Simulation summary

Measurements on VS2 (P-3m1) find a = 3.29, c = 5.66 Å (octahedral, metal-rich sample).
Task: estimate the rVV10 result for 1T-VS2.
Answer: ρ 3.605 g/cm^3, average nearest-neighbor distance 2.374 Å, a-axis length 3.244 Å, c 5.817 Å and average nearest-neighbor distance at the 6-coordinate V site 2.374 Å

Task: estimate the r2SCAN+rVV10 result for rhombohedral Bi in R-3m (at 6 GPa) (remark: doubtful).
Answer: DOS within ~0.2 eV of E_F 0.050 states/eV per atom

As measured, TiO2 (C2/m) has a band gap of 3.0 eV (TiO2 (B), n-type).
Q: What does AM05 give for TiO2(B) in C2/m, no. 12?
A: The calculated band gap is 2.8 eV.

Task: estimate the HSE06@PBE result for tetragonal ordered Cs0.6Rb0.4Cl in P4/mmm, no. 123.
Answer: calculated direct band gap 6.195 eV

Q: What does PBE0@PBE give for rhombohedral Bi3AlO6 (bismuth aluminum oxide) in R3, no. 146 (-3% (0001) biaxial strain)?
A: The calculated band gap is 4.2 eV.

Task: estimate the PBEsol result for orthorhombic V4CN3 in Cmmm, no. 65.
Answer: mean atomic volume 9 Å³/atom

Task: estimate the PBEsol result for monoclinic SbGaNP in Pm, no. 6 (uniaxially strained by -0.75% along [001]).
Answer: DOS within ~0.2 eV of E_F 0.120 states/eV per atom, energy relative to the unstrained structure 0.210 meV/atom and uniaxial stress (tension positive) -0.455 GPa

Task: estimate the PBE result for orthorhombic ordered Ti0.5Hf0.5Si in Pmmm, no. 47.
Answer: DOS within ~0.2 eV of E_F 0.490 states/eV per atom and average Fermi velocity 4.542 10⁵ m/s